We ran r2SCAN on a (01-12) slab of Na3PO3S (R3c, no. 161) (remark: may be polar) and found that its surface energy γ is 0.9 J/m^2. When TaNiAl (Imma, no. 74) is calculated with r2SCAN (remark: the magnetic order is undecided), the maximum local magnetic moment is 0.15 μ_B, the μ0M is 0.09 T, the absolute value of the spin polarization at EF is 11 % and the E(lowest non-FM order) − E(FM) is 2 meV per magnetic atom. When a (1 0 0) slab of SnGeSi2 (I-42d, no. 122) is calculated with r2SCAN, the valence band maximum below the vacuum level is 4.8 eV. When a (0 0 1) slab of CrSi2 (I4/mmm, no. 139) (no spin) is calculated with r2SCAN, the surface energy γ is 2.6 J/m^2. We ran r2SCAN on a (0 1 1) slab of LiMgMnIn12Ga2As16 (C2, no. 5) and found that its non-dissociative H2O adsorption energy with the r2SCAN functional is -1.15 eV. When a (0 0 1) slab of HgZnBiI (Pmma, no. 51) is calculated with r²SCAN+rVV10, the surface energy γ is 0.2 J/m^2. When GdCu31O48 (R3, no. 146) is calculated with r²SCAN+U, the bulk elastic modulus is 194 GPa. We ran r2SCAN on Sc3SbO7 (C2221) and found that its mass per unit volume is 4.84 g/cc, its ΔE vs. competing phases is 58 meV atom⁻¹ and its E_coh is 6.23 eV/atom. When Li2GeSe3 (Cmc21, no. 36) (element: Se) is calculated with r2SCAN, the mean screening shift of the Se 3d5/2 core level is 0.93 eV. When Mg6Cd2S7Cl2 (Immm, no. 71) is calculated with r²SCAN+rVV10, the calculated electronic band gap is 2.6 eV. We ran r²SCAN with independent particles and HSE06's gap, at 589 nm on Ba7Sr6Hg(O2)14 (P-1, no. 2) (gap: HSE06, wavelength: 589, thickness: 500) and found that its refractive index n at 589 nm (below the direct band gap) is 1.86 and its refractive-index anisotropy Δn at 589 nm (when below the direct energy gap) is 0.165. When BaPbSe2 (P21/c) is calculated with HSEsol, the average volume per atom is 33 Å³ per atom.